DFT results

Task: estimate the r²SCAN result for an O atom (bonded to 1 In, 1 Ga and 1 Zn; 3.29 Å from the defect) at interstitial H (charge -1; as a hydroxyl; nearest metals Zn at 2.6 Å, In at 2.7 Å, Ga at 2.7 Å, Zn at 2.8 Å and Ga at 2.9 Å) in low-density non-crystalline InGaZnO<sub>4</sub> (mass density 4.75 g/cm³) (remark: such values missed their lab check; a learned potential made the glass; metals trap two of the electrons, and in HSE06 such forms are almost never as stable as charge +1; includes a lasting rearrangement of the glass).
Answer: quadrupole coupling C_Q of ¹⁷O 5.08 MHz and field-gradient asymmetry η 0.58